First-principles data

| Compound | Symmetry | Case | Theory | Result |
|---|---|---|---|---|
| Hg4SSeTe2 | #156 | - | Stillinger-Weber (force field) | Voigt–Reuss–Hill shear modulus 16.26 GPa; Hill Young's modulus E_H 43.89 GPa; elastic stiffness coefficient c11 70.07 GPa; elastic stiffness coefficient c12 38.86 GPa; elastic stiffness coefficient c13 35.86 GPa; elastic stiffness coefficient c33 77.36 GPa |
| SrCaNBr | #166 | - | PET-OMAD-S+D3(BJ) (machine-learned potential) | Voigt–Reuss–Hill shear modulus 38.75 GPa; Hill Young's modulus E_H 95.42 GPa; elastic stiffness coefficient c11 114.9 GPa; elastic stiffness coefficient c12 32.94 GPa; elastic stiffness coefficient c13 32.61 GPa; elastic stiffness coefficient c33 107.0 GPa |
| Hf4Cr | I4/m | - | PET-OMat-S (machine-learned potential) | Voigt–Reuss–Hill shear modulus 25.03 GPa; Hill Young's modulus E_H 69.28 GPa; elastic stiffness coefficient c11 137.0 GPa; elastic stiffness coefficient c12 76.83 GPa; elastic stiffness coefficient c13 78.54 GPa; elastic stiffness coefficient c33 152.2 GPa |
| K2CdZnF6 | #225 | - | GGA-PBEsol | Voigt–Reuss–Hill shear modulus 26.11 GPa; Hill Young's modulus E_H 69.72 GPa; elastic stiffness coefficient c11 127.0 GPa; elastic stiffness coefficient c12 42.37 GPa; elastic stiffness coefficient c44 18.70 GPa |
| Y3RuNi2 | #123 | - | MACE-MPA-0 (machine-learned potential) | Voigt–Reuss–Hill shear modulus 37.41 GPa; Hill Young's modulus E_H 98.15 GPa; elastic stiffness coefficient c11 157.7 GPa; elastic stiffness coefficient c12 50.73 GPa; elastic stiffness coefficient c13 53.44 GPa; elastic stiffness coefficient c33 151.8 GPa |
| HfSH2 | #160 | - | PET-OMAD-S (machine-learned potential) | Voigt–Reuss–Hill shear modulus 97.15 GPa; Hill Young's modulus E_H 234.5 GPa; elastic stiffness coefficient c11 267.1 GPa; elastic stiffness coefficient c12 62.44 GPa; elastic stiffness coefficient c13 58.64 GPa; elastic stiffness coefficient c33 308.3 GPa |
| Cs2SrH4 | I4/mmm | - | PET-MAD-S 1.6+D3(BJ) (machine-learned potential) | Voigt–Reuss–Hill shear modulus 11.86 GPa; Hill Young's modulus E_H 28.30 GPa; elastic stiffness coefficient c11 39.76 GPa; elastic stiffness coefficient c12 3.12 GPa; elastic stiffness coefficient c13 5.14 GPa; elastic stiffness coefficient c33 32.09 GPa |
| monoclinic Ag2CO3 | - | under an applied pressure of 4 GPa | r2SCAN meta-GGA | Voigt–Reuss–Hill shear modulus 21.46 GPa; Hill Young's modulus E_H 59.85 GPa; ν (Hill average) 0.394; aggregate compressional wave velocity V_P 4.342 km/s; polycrystalline shear wave velocity 1.815 km/s |
| Sr4S3Se | Pm-3m | - | PET-OMAD-S (machine-learned potential) | Voigt–Reuss–Hill shear modulus 30.76 GPa; Hill Young's modulus E_H 76.13 GPa; elastic stiffness coefficient c11 112.2 GPa; elastic stiffness coefficient c12 16.40 GPa; elastic stiffness coefficient c44 22.69 GPa; ν (Hill average) 0.237 |
| TiRh4Al3 | P4/mmm | - | PET-OMat-S (machine-learned potential) | Voigt–Reuss–Hill shear modulus 72.51 GPa; Hill Young's modulus E_H 192.8 GPa; elastic stiffness coefficient c11 294.1 GPa; elastic stiffness coefficient c12 106.5 GPa; elastic stiffness coefficient c13 170.4 GPa; elastic stiffness coefficient c33 216.3 GPa |
| Sb2ZrO5 | #36 | - | GGA-PBEsol | Voigt–Reuss–Hill shear modulus 34.96 GPa; Hill Young's modulus E_H 82.39 GPa; ν (Hill average) 0.178; aggregate compressional wave velocity V_P 3.867 km/s; polycrystalline shear wave velocity 2.420 km/s |
| TaV3Pt4Al4 | #215 | - | BEEF-vdW | Voigt–Reuss–Hill shear modulus 60.91 GPa; Hill Young's modulus E_H 161.5 GPa; maximum zone-centre vibrational frequency of the computational cell 327.6 cm⁻¹; mixing enthalpy with respect to F-43m TaPtAl and F-43m VPtAl 9.632 meV per atom; ν (Hill average) 0.326; aggregate compressional wave velocity V_P 4.950 km/s |